Crystal & Method & Remark & Result \\
\hline
Au diffusion along the Σ11 (113)[1-10] symmetric tilt grain boundary in fcc Cu & DFT-PBEsol & the same calculation in r2SCAN missed its lab check & activation enthalpy of diffusion in the [1-10] direction, including any defect formation enthalpy 1.43 eV; activation enthalpy of diffusion in the [33-2] direction, including any defect formation enthalpy 1.95 eV; change in diffusion activation energy from bulk to boundary (direction of lowest activation energy) -0.50 eV; segregation-corrected activation energy difference, Qgb + E_seg − Q_bulk (easiest direction) -0.76 eV \\
Si diffusion in bulk Mo & DFT-PBEsol & the same calculation in r2SCAN missed its lab check & Arrhenius activation energy for diffusion, including any point-defect formation term 4.08 eV \\